- Σ17(410) boundary in copper with one S atom inserted in cavity 1 and another in cavity 3: PET-MAD (a learned potential) segregation energy per point defect -1.04 eV, excess volume 1.50 Å
- a Σ5(310) grain boundary in Cu with C in hole 1 and C in hole 3 and C for its roomy atom, in a 2-fold cell: r²SCAN (relaxing) segregation energy per point defect -1.12 eV, grain boundary energy -0.362 J/m2, excess volume 0.904 Å, RA 0.9281 fΩ m²